We ran r2SCAN meta-GGA on TaWCoPb (#139) and found that its density is 13.70 g cm⁻³, its energy relative to competing phases is 121 meV atom⁻¹, its cohesive energy of the solid is 5.85 eV atom⁻¹ and its total density of states (TDOS) at E$_F$ is 0.40 per eV per atom.
We ran r2SCAN meta-GGA on Se$_8$S (#5) and found that its density is 4.22 g cm⁻³, its energy relative to competing phases is 12 meV atom⁻¹ and its cohesive energy of the solid is 2.56 eV atom⁻¹.
When Sn$_2$TeSe (#160) is calculated with r2SCAN+rVV10, the density is 6.23 g cm⁻³, the energy relative to competing phases is 29 meV atom⁻¹ and the cohesive energy of the solid is 3.36 eV atom⁻¹.
We ran DFT-LDA on ZrNi$_4$Sb$_2$ (#136) and found that its density is 9.29 g cm⁻³, its energy relative to competing phases is 104 meV atom⁻¹ and its total density of states (TDOS) at E$_F$ is 0.87 per eV per atom.
When Hf$_2$ZrPbB$_5$ (#65) is calculated with r2SCAN meta-GGA, the density is 10.12 g cm⁻³, the energy relative to competing phases is 50 meV atom⁻¹, the cohesive energy of the solid is 6.68 eV atom⁻¹ and the total density of states (TDOS) at E$_F$ is 0.14 per eV per atom.
We ran r2SCAN+U on PtV$_2$O$_6$ (#15) and found that its density is 5.26 g cm⁻³ and its energy relative to competing phases is 18 meV atom⁻¹.
When Pd$_3$Se$_6$S$_2$ (#148) is calculated with r2SCAN meta-GGA, the density is 6.30 g cm⁻³, the energy relative to competing phases is 40 meV atom⁻¹, the cohesive energy of the solid is 3.27 eV atom⁻¹ and the total density of states (TDOS) at E$_F$ is 0.37 per eV per atom.
When NaTaW3S8 (P6_3/mmc) is calculated with r2SCAN meta-GGA, the density is 6.26 g cm⁻³, the energy relative to competing phases is 2 meV atom⁻¹ and the cohesive energy of the solid is 5.43 eV atom⁻¹.
We ran r2SCAN meta-GGA on pyrite-type GeN$_2$ and found that its density is 6.53 g cm⁻³, its energy relative to competing phases is 325 meV atom⁻¹ and its cohesive energy of the solid is 4.29 eV atom⁻¹.
We ran r2SCAN meta-GGA on HgMnTe3O12 (P2) and found that its density is 5.96 g cm⁻³, its energy relative to competing phases is 46 meV atom⁻¹ and its cohesive energy of the solid is 3.68 eV atom⁻¹.
When Cu$_2$CdGeO$_4$ (#121) is calculated with r2SCAN meta-GGA, the density is 6.15 g cm⁻³, the energy relative to competing phases is 165 meV atom⁻¹, the cohesive energy of the solid is 4.05 eV atom⁻¹ and the total density of states (TDOS) at E$_F$ is 0.33 per eV per atom.
When Ti2CdN (C2/m) is calculated with r2SCAN meta-GGA, the density is 6.49 g cm⁻³, the cohesive energy of the solid is 4.91 eV atom⁻¹ and the total density of states (TDOS) at E$_F$ is 0.372 per eV per atom.
We ran r2SCANh on PbY5Al12N18 (Pm) (no spin) and found that its density is 4.57 g cm⁻³.
We ran r2SCAN meta-GGA on La$_4$IrCd$_6$Sn$_6$ (#229) and found that its density is 8.28 g cm⁻³, its energy relative to competing phases is 52 meV atom⁻¹, its cohesive energy of the solid is 3.41 eV atom⁻¹ and its total density of states (TDOS) at E$_F$ is 0.39 per eV per atom.
We ran r2SCAN meta-GGA on cubic Hf$_3$N$_4$ (#220) and found that its density is 13.02 g cm⁻³, its energy relative to competing phases is 87 meV atom⁻¹ and its cohesive energy of the solid is 7.25 eV atom⁻¹. Experimentally, it has a density of 13.06 g/cm³ (cubic (c-Hf3N4)).
When AlN (#136) is calculated with DFT-LDA, the density is 3.20 g cm⁻³ and the energy relative to competing phases is 40 meV atom⁻¹. As measured, AlN (2H, P63mc) has a density of 3.26 g/cm³.
We ran r2SCAN+rVV10 on Tm$_4$Y$_3$P$_3$S$_6$ (#157) and found that its density is 5.38 g cm⁻³ and its energy relative to competing phases is 31 meV atom⁻¹.
We ran r2SCAN meta-GGA on W$_2$Fe$_3$Si (#194) and found that its density is 12.33 g cm⁻³, its energy relative to competing phases is -8 meV atom⁻¹, its cohesive energy of the solid is 5.92 eV atom⁻¹ and its total density of states (TDOS) at E$_F$ is 0.51 per eV per atom.
We ran r2SCAN meta-GGA on MgGa$_3$GeN$_5$ (#36) and found that its density is 5.42 g cm⁻³, its energy relative to competing phases is 32 meV atom⁻¹ and its cohesive energy of the solid is 4.46 eV atom⁻¹.
We ran r2SCAN meta-GGA on VCoP (#62) and found that its density is 6.85 g cm⁻³, its energy relative to competing phases is -151 meV atom⁻¹, its cohesive energy of the solid is 5.10 eV atom⁻¹ and its total density of states (TDOS) at E$_F$ is 0.07 per eV per atom.
We ran r2SCAN meta-GGA on Ba1 N1 O5 Sc1 Sr1 W1 (Imm2) and found that its density is 6.68 g cm⁻³, its energy relative to competing phases is 6 meV atom⁻¹ and its cohesive energy of the solid is 6.36 eV atom⁻¹.
We ran r2SCAN meta-GGA on SrCa(O$_2$)$_2$ (#5) and found that its density is 3.94 g cm⁻³, its energy relative to competing phases is 12 meV atom⁻¹ and its cohesive energy of the solid is 4.66 eV atom⁻¹.
When Lu$_7$BiO$_{12}$ (#15) is calculated with r2SCAN meta-GGA, the density is 9.46 g cm⁻³, the energy relative to competing phases is 20 meV atom⁻¹ and the cohesive energy of the solid is 6.85 eV atom⁻¹.
We ran r2SCAN meta-GGA on Nb2Ge (I4/mcm) and found that its density is 8.40 g cm⁻³, its energy relative to competing phases is 85 meV atom⁻¹, its cohesive energy of the solid is 6.01 eV atom⁻¹ and its total density of states (TDOS) at E$_F$ is 0.62 per eV per atom.
We ran optB86b-vdW on InS$_2$ (#164) and found that its density is 4.76 g cm⁻³, its energy relative to competing phases is 225 meV atom⁻¹ and its total density of states (TDOS) at E$_F$ is 0.70 per eV per atom.
We ran r2SCAN+rVV10 on Pt$_2$Sb$_3$Te (#7) and found that its density is 10.56 g cm⁻³, its energy relative to competing phases is 28 meV atom⁻¹, its cohesive energy of the solid is 4.33 eV atom⁻¹ and its total density of states (TDOS) at E$_F$ is 0.38 per eV per atom.
We ran r2SCAN meta-GGA on MoIr (#123) and found that its density is 16.22 g cm⁻³, its energy relative to competing phases is 22 meV atom⁻¹, its cohesive energy of the solid is 6.69 eV atom⁻¹ and its total density of states (TDOS) at E$_F$ is 0.45 per eV per atom.
We ran r2SCAN meta-GGA on Sr3GaTe4 (R-3m) and found that its density is 4.65 g cm⁻³, its energy relative to competing phases is 34 meV atom⁻¹ and its cohesive energy of the solid is 3.77 eV atom⁻¹.
We ran r2SCAN+rVV10 on Hg$_3$Zn$_3$Se$_4$S$_2$ (#122) and found that its density is 6.71 g cm⁻³, its energy relative to competing phases is 50 meV atom⁻¹ and its cohesive energy of the solid is 2.56 eV atom⁻¹.
When LiCuO$_2$ (#59) is calculated with r2SCAN+U+rVV10, the density is 4.57 g cm⁻³ and the energy relative to competing phases is 62 meV atom⁻¹.
When Nb$_8$PdSi$_2$Sb$_4$ (#121) is calculated with r2SCAN meta-GGA, the density is 8.41 g cm⁻³, the energy relative to competing phases is -10 meV atom⁻¹, the cohesive energy of the solid is 5.54 eV atom⁻¹ and the total density of states (TDOS) at E$_F$ is 0.52 per eV per atom.
When SrZrSb (#129) is calculated with r2SCAN meta-GGA, the density is 5.64 g cm⁻³, the energy relative to competing phases is 89 meV atom⁻¹, the cohesive energy of the solid is 4.21 eV atom⁻¹ and the total density of states (TDOS) at E$_F$ is 0.33 per eV per atom.